{"formula": "silicon (Si)", "case": "In_Si-Au_Si pair, charge 0, spin 1, about C3v symmetry, nucleus: In with 3 Si at 2.54 Å and 1 Au at 2.75 Å, part of the defect, 2.75 Å from the atom with the most spin", "xc": "hybrid DFT (HSE06)", "remark": "the ground state is unsure", "Voronoi spin population of the atom [electrons]": 0.015, "s-projected spin magnetization within the atom's PAW sphere [electrons]": -0.004, "atomic p spin population ρp (PAW sphere) [electrons]": 0.017, "atomic d spin population ρd (PAW sphere) [electrons]": 0.018}
{"formula": "reaction CH₃NC* → CH₂NC* + H* on Ni-terminated δ-Ni₂Si(100) (axes b < a < c) precovered with 15.3 Si per nm²", "case": "1.05 nm² cell", "xc": "optB88-vdW//rev-vdW-DF2", "remark": "the same calculation in rev-vdW-DF2 missed its lab check on clean surfaces' barriers; the barrier may be too high, as the path starts above the reactants' lowest state; the surface itself rearranges", "activation energy from the adsorbed reactant [eV]": 1.10, "reverse activation energy relative to the separately adsorbed products [eV]": 1.08, "transition-state destabilization relative to the clean surface, both energies referenced to the gas (positive = less stable) [eV]": 0.29}
{"formula": "o-hafnium oxide", "sg": "Pca2₁, No. 29", "case": "Hᵢ-Ta_Hf pair, charge -3, spin 1/2, about C1 symmetry, nucleus: O with 3 Hf at 2.03 to 2.13 Å, 3.26 Å from the atom with the most spin", "xc": "hybrid DFT (HSE06)", "remark": "the electron may be partly the host's own", "atomic p spin population ρp (PAW sphere) [electrons]": 0.008}
{"formula": "β-Si₃N₄(0001) with 6.0 NH₂/nm² and 6.0 NH/nm²", "case": "band of the free N-H stretch of hydrogen-bonded NH2 bonded to Si (the lower in wavenumber of 2 such; one mode per cell) at the reacting site before the step N-H* + N-Hf(NH2)3* → (N)2Hf(NH2)2* + NH3 (earlier: HfCl4 binds at N-H and loses Cl as HCl, then NH3 replaces the grafted group's Cl with NH2, releasing HCl (three times)), 1.5 nm² cell", "xc": "DFT (PBEsol)", "average interatomic distance in the bonds that stretch [Å]": 1.024}
{"formula": "H interstitial in amorphous In-W-O (In:W = 14:1)", "case": "17 sampled sites that can trap electrons, Fermi level at the conduction band minimum", "xc": "HSE06 (relaxed in HSE06)", "remark": "a learned potential made the glass; not checked against measurements; single trapped electrons weren't searched, and may be lower in hybrids", "sites stable in the +1 charge state, as a share of all sites [%]": 100}
{"formula": "β-gallium oxide", "case": "Fe_Ga-Ca_Ga pair, charge -1, spin 5/2, on the Ga site with 6 O at a mean 2.00 Å and the Ga site with 6 O at a mean 2.00 Å, about C1 symmetry, nucleus: Ga with 4 O at 1.80 to 1.86 Å, 3.33 Å from the atom with the most spin", "xc": "r2SCAN on HSE06 geometries", "e²qQ/h for ⁶⁹Ga [MHz]": -14.4, "Voronoi spin population of the atom [electrons]": 0.013}
{"formula": "substrate-free Hf₀.₅Zr₀.₅O₂ film 6 cation layers thick, cut parallel to the (101) plane of the tetragonal P42/nmc crystal", "case": "indexed on a 3.6 × 3.6 × 5.2 Å cell, Hf and Zr in alternate planes, bare, doped with 2 Lu for Hf and 1 O vacancy per 45 Å² cell, dopants in the second cation layer", "xc": "r2SCAN on r2SCAN+rVV10 geometries", "remark": "the same calculation in r2SCAN+rVV10 missed its lab check; the doped film is only metastable with the dopants in the middle; includes a rearrangement of a face with the dopants in the middle", "E_seg(Lu) vs. slab center, negative means segregation is favored [eV per Lu]": -0.505}
{"formula": "amorphous oxide with a metal composition of In:Ga:Zn = 2:1:3", "case": "Zn atom (bonded to 4 O; 3.99 Å from the defect) at an O vacancy holding one H (charge -1; as H on metal; the missing O was bonded to 1 In and 2 Zn; nearest metals Zn at 1.2 Å, In at 1.8 Å, Zn at 2.0 Å, Zn at 3.2 Å and Zn at 3.3 Å)", "xc": "DFT (r2SCAN)", "remark": "not checked against measurements; a learned potential made the glass; it may ionize in a larger cell; metals trap two of the electrons, and in HSE06 such forms are almost never as stable as charge +1; without the cell's charged background, about 0.2 eV higher per unit of positive charge; with the core hole its sign may differ", "Zn 1s XPS binding energy shift (initial-state approximation) referenced to the mean of all Zn sites in the defect-free film [eV]": 0.01, "ΔEB(Zn 1s, initial state) with respect to the same site in the defect-free cell [eV]": 0.32}
{"formula": "alpha-alumina", "sg": "R3̄c, No. 167", "case": "Pb_Al defect, in its lowest form at each charge", "xc": "DD-r2SCAN", "remark": "not checked against measurements", "relaxation volume in charge state +1 with the Fermi level at the valence band maximum [Å^3]": 12.1, "relaxation volume ΔV_rel of the +1 charge state, Fermi energy at the conduction band edge [Å^3]": 20.2, "slope of defect formation energy vs. (001) biaxial tensile strain, charge state +1, Fermi level at VBM [meV/%]": -286, "rate of change of formation energy with axial tensile strain, stress applied along [100] only, charge +1, electron chemical potential at the valence band maximum [meV/%]": -101}
{"formula": "nitrogen vacancy (V_N) in the vicinity of the Si₃N₄/Si(001) interface", "case": "2.1 Å into the amorphous Si3N4 from interface 1, at a site bonded to 3 Si, Fermi level at the VBM of Si, against N2 molecules", "xc": "HISS", "remark": "one site in one model; a lower state of another sort isn't counted; not checked against measurements", "E^f (q = +1) [eV]": 3.48}
{"formula": "thermal ALD of CuAl on Al/Cu-terminated η2-CuAl(001) (axes b < c < a) from [CuCl]3, then Al(CH3)2Cl, then H2", "case": "doses: 10 Pa for 2 s then 100 Pa for 10 s then 100 Pa for 10 s, with 5 s purges", "xc": "a mean-field microkinetic model on r2SCAN+rVV10//rev-vdW-DF2 (worse than guessing on published processes)", "remark": "this model missed its lab check; growth may be false or begin too cold, as the functionals may put it too far downhill; growth from the precursor alone may be false; saturation is unsure, as dense layers rebuild the surface; self-limited growth, off the film's composition, with solid C favoured", "net number of Al atoms deposited per unit area per cycle at 200 °C [atoms/nm²]": 0.00, "net number of Cu atoms deposited per unit area per cycle at 200 °C [atoms/nm²]": 9.6}
{"formula": "Sc dissolved interstitially in low-k organosilicate glass (SiCOH) with two CH3 groups for every three Si", "case": "Fermi level at mid-gap", "xc": "HSE06 on r2SCAN geometries", "remark": "not checked against measurements; the glass is a bond-switching model; a higher charge may be more stable", "minimum-energy charge state q [e]": 1}
{"formula": "interstitial H near the interface of amorphous Al2O3 on amorphous SiO2", "case": "2.6 Å into the amorphous Al2O3 from interface 1, bonded to 1 O at charge +1, bonded to 2 Al at charge -1, Fermi level at the VBM of amorphous Al2O3, against H2 molecules", "xc": "hybrid DFT (HSE06)", "remark": "one site in one model; not checked against measurements", "E^f (q = +1) [eV]": -3.14}
{"formula": "interstitial H near the interface of Al2O3 on Al0.25Ga0.75N(0001)", "case": "5.1 Å into the amorphous Al2O3 from interface 1, the Ga face, (0001), of Al0.25Ga0.75N against Al2O3, bonded to 1 O at charge +1, bonded to 2 Al at charge -1", "xc": "HISS", "remark": "one site in one model; its depth differs with its charge; the same calculation in HSE06 missed its lab check", "thermodynamic charge transition level ε(+1/-1) referenced to the Al₀.₂₅Ga₀.₇₅N valence band maximum [eV]": 3.72}
{"formula": "ZnSnO₃ in the amorphous state", "case": "reaction Sn-O + H2 → Sn-H + H-O of one molecule with one Sn-O bond, at one 2 Å bond picked as typical, with the attacked Sn bonded to 5 O, and the leaving O to 2 Sn and 1 Zn at angles of 126° and 132° to the bond", "xc": "rev-vdW-DF2 on r2SCAN+rVV10 geometries", "remark": "the same calculation in r2SCAN+rVV10 missed its lab check on reaction energies; a learned potential made the glass; the search is unsure in glasses with a metal; reducing the cations instead may be far more favourable; the attacked bond doesn't fully break", "ΔrE relative to the infinitely separated molecule and glass, negative if exoergic [eV]": 1.04}
{"formula": "ordered Hf₀.₅Zr₀.₅O₂", "sg": "P2₁, No. 4", "case": "Ce_Zr defect, an ordered alloy", "xc": "hybrid DFT (HSE06)", "Ce–O nearest-neighbour bond length for charge 0 [Å]": 2.10, "Ce displacement from the ideal lattice site, charge state 0 [Å]": 0.09, "Ce–O nearest-neighbour bond length for charge -1 [Å]": 2.21, "Ce displacement from the ideal lattice site, charge state -1 [Å]": 0.11}
{"formula": "the reaction Ni(iPr-dad)2* → Ni(iPr-dad)* + iPr-dad* on Al/Ni-terminated NiAl(110) precovered with 0.6 iPr-dad per nm²", "case": "1.64 nm² cell, iPr-dad: 1,4-diisopropyl-1,4-diazabutadiene", "xc": "rev-vdW-DF2", "remark": "this method missed its lab check on clean surfaces' barriers; the path may rise further; any barrier to entering the layer is left out; only an estimate, as no saddle converged", "Ea,app (from the gas-phase reactant) [eV]": -0.01}
{"formula": "surface reaction RhF₆(ads) → RhF₅(ads) + F(ads) on RhAl(110) (Al/Rh termination, Al precoverage 15.8 nm⁻²)", "case": "1.01 nm² cell", "xc": "RPBE//rev-vdW-DF2", "remark": "the surface itself rearranges; only an estimate, as no saddle converged; a reactant or product has no intact minimum", "Ea,app (from the gas-phase reactant) [eV]": -8.08}
{"formula": "InAs", "sg": "F-43m", "case": "in shear on (111) along [-1-12], other stresses relaxed", "xc": "HSE06 on r2SCAN geometries", "remark": "on a coarse k-mesh that may miss the band edges", "bandgap at the r2SCAN peak stress [eV]": 0.00}
{"formula": "OH-terminated α-cristobalite SiO₂(101) with 4.9 single Si-OH groups per nm²", "case": "band of the O-H stretch of OH bonded to Si (one mode per cell) at the reacting site after the step Hf-O-H* + TiCl4 → Hf-O-TiCl3* + HCl (earlier: HfCl4 binds at O-H and loses Cl as HCl, then H2O replaces the grafted group's Cl with OH, releasing HCl (three times)), 1.6 nm² cell", "xc": "rev-vdW-DF2", "remark": "the product may have lower forms", "average interatomic distance in the bonds that stretch [Å]": 0.973}
{"formula": "reaction ZrI₄* + AlH₂* → AlH₂I* + ZrI₃* on Al-terminated D023-ZrAl₃(110)", "xc": "r2SCAN+rVV10//rev-vdW-DF2", "remark": "the same calculation in rev-vdW-DF2 missed its lab check", "transition-state energy relative to the separately adsorbed reactants [eV]": 1.02}
{"formula": "reaction Rh(C2H4)2(acac)* → Rh(C2H4)2* + acac* on Rh(111) precovered with 5.7 NH per nm²", "case": "1.57 nm² cell, acac: acetylacetonate", "xc": "RPBE//rev-vdW-DF2", "remark": "the barrier may be far too high, as the path may not begin at the reactant's lowest pose; it binds differently on the clean surface", "transition-state destabilization relative to the clean surface, both energies referenced to the gas (positive = less stable) [eV]": 2.21}
{"formula": "Ga vacancy near the pseudomorphic Al₀.₅Ga₀.₅N/GaN(0001) interface", "case": "4.2 Å into the GaN from interface 2, the N face, (000-1), of GaN against Al0.5Ga0.5N, at a site bonded to 4 N", "xc": "hybrid DFT (HSE06)", "remark": "one site in one model; a broken-symmetry spin state", "net spin polarization N↑ − N↓ in charge state +1 [μ_B]": 0.00, "shortest N–N internuclear distance across the vacancy with defect charge q = +1 [Å]": 3.59, "peak single-atom spin from Hirshfeld population analysis, on N, in the +1 charge state [μ_B]": 0.76}
{"formula": "amorphous In-Zn oxide (In:Zn = 5:1)", "case": "In atom (neighbours O at 2.04, 2.11, 2.23 and 2.25 Å; H at 1.89 Å; nearest metal In at 3.08 Å; 1.89 Å from the defect) at interstitial H (charge -1; as H on metal; nearest metals In at 1.9 Å, In at 2.0 Å, In at 2.9 Å, Zn at 3.1 Å and Zn at 3.4 Å)", "xc": "HSE06 on r2SCAN geometries", "remark": "such values missed their lab check, which had only other elements; a learned potential made the glass; usually not the lowest form at this charge", "QCC C_Q for In-115 [MHz]": 297, "electric-field-gradient (EFG) asymmetry η": 0.53}